HISS run on LiSrHTa2O7 [Ama2], Ru substituting for Ta (6-fold site), 25% Ru finished: calculated gap between filled and empty levels = 2.039 eV, net spin moment of the cell = 3 μB
r²SCAN run on Zr3Sn [Cmcm], (001) surface, 10.3 Å film finished: mean distance to the nearest neighbour = 3.017 Å, distance between the film's outermost nuclei = 8.143 Å, shortest distance between two atoms = 2.998 Å
MS-PBEl run on Mg4In3Ga2 [C2/m, No. 12], neutral vacant indium site (next to 3 Ga, 2 In and 7 Mg), 36-atom supercell finished: density of states within about 0.4 eV of the Fermi level = 0.384 states/eV per atom
r²SCAN run on CsCl-type CoSi [Pm-3m], Pd substituting for Co, 1 in 16 (remark: doubtful) finished: net spin moment of the cell = 12.86 μB
vdW-DF3-opt1 run on SrAuSi [P3m1, No. 156], neutral vacant silicon site, 54-atom supercell finished: density of states within about 0.4 eV of the Fermi level = 0.542 states/eV per atom
HSE06 run on Ta3Mo5 [P4/mmm, No. 123], tungsten dopant on a molybdenum site (next to 2 Mo and 6 Ta), 1 in every 20 substituted (remark: doubtful: it includes the strain energy of another functional's geometry) finished: substitution energy = 0.15 eV
r2SCAN+rVV10 run on BaNiSn2 [R-3m], (11-20) surface, 8.7 Å film finished: work function = 3.40 eV
PBEsol+SOC run on FeCu2Al4 [R-3m, No. 166] finished: density of states within about 0.2 eV of the Fermi level = 0.349 states/eV per atom
vdW-DF run on Bi3O4Br [P4/mmm, No. 123], germanium dopant on a bismuth site (8-fold site), 1 in every 12 substituted finished: net spin moment of the cell = 1 μB, largest spin moment on one atom = 0.474 μB
r²SCAN run on NbCo2B2 [Cmc21, No. 36], (010) slab, film thickness 19.0 Å finished: surface energy = 3.28 J/m²
HISS run on ZrS2I2 [P-1, No. 2], 2D sheet, 2 layers thick finished: calculated smallest direct gap = 2.635 eV
mTASK run on Cd3Zn3S4Se2 [P-4m2, No. 115], neutral vacant zinc site (next to 4 S), 24-atom supercell (remark: doubtful: the moment doesn't fit the electron count, so bands are partly filled on this k-mesh) finished: net spin moment of the cell = 1.833 μB, largest spin moment on one atom = 0.251 μB
LDA run on AgCu3Ni2Sn2 [R-3m, No. 166] (remark: doubtful: it includes the strain energy of another functional's geometry) finished: formation energy = 0.02 eV per atom
r2SCAN+SOC run on Au3Cu2 [C2/m], (001) surface, 13.4 Å film finished: density of states within about 0.2 eV of the Fermi level = 0.303 states/eV per atom
PBEsol run on FeCoNi10 [C2/m, No. 12] finished: calculated band gap = 0.00 eV
r2SCAN+rVV10 run on V4FeGe3 [I4/mcm, No. 140], (101) slab, film thickness 8.5 Å (remark: doubtful) finished: surface energy = 1.95 J/m²